crystal	space group	case	functional	remark	result
HgCdTeSe	R3m	-	Boltzmann equation in r²SCAN+rVV10	-	relative coherence contribution to the lattice thermal conductivity at room temperature (dispersion-corrected r2SCAN) 8.32 %; r2SCAN+vdW average phonon linewidth-to-frequency ratio at room temperature 7.7 %
MgCr2O4	Fd-3m	temperature: 300	Boltzmann equation in the hybrid HSE06	without scattering by spins	direction-averaged lattice thermal conductivity κ_lat at room temperature from the HSE06 phonon BTE 60.43 W m⁻¹ K⁻¹; lattice thermal conductivity along the least conductive direction at room temperature (BTE, HSE06) 60.43 W m⁻¹ K⁻¹; ratio of κL along the most conductive direction to that along the least conductive at room temperature (Boltzmann transport, HSE06) 1.00
ilmenite-type MnZnO3	-	-	HSE	without scattering by spins	κ_lat (a axis, 300 K, HSE06 BTE) 11.46 W m⁻¹ K⁻¹; bb component of the lattice thermal conductivity tensor at room temperature (BTE with HSE06 force constants) 11.46 W m⁻¹ K⁻¹; lattice thermal conductivity along the c axis at room temperature (BTE, HSE06) 6.69 W m⁻¹ K⁻¹; average isotopically pure lattice thermal conductivity at room temperature (BTE, HSE06) 10.00 W m⁻¹ K⁻¹; maximum directional lattice thermal conductivity κ_lat at room temperature (BTE with HSE06 force constants) 11.46 W m⁻¹ K⁻¹
galena (PbS)	-	(2 1 0) facet	r²SCAN	-	surface energy 0.28 J m⁻²